First-principles data

At the r2SCAN shifted to the HSE06 gap level, triclinic ordered Mg₀.₅Cd₀.₅S (P1, No. 1) shows a RI at 589 nm (30° from the c axis) of 2.28, a n(589 nm) at 17° from the a axis of 2.29 and a refractive index at 589 nm in a direction 24° from the b axis of 2.32.